First-principles data

tetragonal ZnPd5S in No. 123 by r2SCAN (remark: metallic, and in good metals electrons carry most of the heat) → electron thermal conductivity ke at 300 K (WF law) 19 W m-1 K-1, Pugh ratio (K/G) 3.21, longitudinal acoustic velocity 4.79 km s⁻¹, transverse sound velocity 2.25 km s⁻¹, Debye-averaged speed of sound 2.53 km s⁻¹, Debye temperature 306 K, minimum lattice thermal conductivity κ_min 0.85 W m-1 K-1